Simulation summary

AM05 gives Hg3ZnTe4 (No. 115) (remark: without LO-TO splitting) a highest Γ-point phonon frequency of 173 1/cm.